Computed values

[DFT-r2SCAN] Hf4NbC5 [I4/m], (100) surface, 3.6 Å film: specific surface energy = 2.77 J m-2
[SevenNet-0 (machine-learned potential)] cesium rhodium selenide CsRhSe₂ [P3̄m1, no. 164], (112̄0) facet, 5.8 Å slab: specific surface energy = 0.19 J m-2
[DFT-r2SCAN] zirconium iridium silicide ZrIrSi [Pnma, no. 62], (100) facet, 9.8 Å slab: specific surface energy = 2.61 J m-2
[HISS+SOC] KCaClBr₂(100) slab [Cmcm, no. 63], 8.4 Å slab (remark: doubtful: it includes the strain energy of another functional's geometry): specific surface energy = 0.35 J m-2